DFT results

[PBEsol] hcp iridium (remark: doubtful): density of states within about 0.4 eV of the Fermi level = 1.187 states/eV per atom
[r2SCAN] PtPdTe2Se2 (space group Pm): density of states within about 0.4 eV of the Fermi level = 0.363 states/eV per atom